At the MACE-MPA-0 (machine-learned potential) level, TaSc₄PN₄ (Immm, #71) shows a volume per atom of 12.4 Å³ per atom. At the r2SCAN+D3(BJ)-ATM level, N_O (3-fold site) in AlIn₂ScO₆ (C2/m, #12) (1-in-24 replacement) (remark: doubtful: it includes the strain energy of another functional's geometry) shows a substitution energy of 4.70 eV.